DFT results

At the PBE+U level, a freestanding sheet of Cl$_4$HgNi shows a net magnetic moment μ of 0.3 μ_B/atom.

According to WC, Fe$_7$Mn in No. 10 (+3% (001) biaxial strain) has a net magnetic moment μ of 2.1 μ_B/atom.

According to DFT-PBE, CoCu in No. 194 has a net magnetic moment μ of 0.8 μ_B/atom.

According to DFT-PBE, ilmenite-type MnNiO$_3$ in No. 148 (ε_[1-100] = +4.5%, uniaxial) (remark: not the ground state) has a net magnetic moment μ of 1.0 μ_B/atom. In experiments on unstrained MnNiO3 (R-3), the saturation moment per atom is 0.088 μB (298 K, room temperature, not ground state).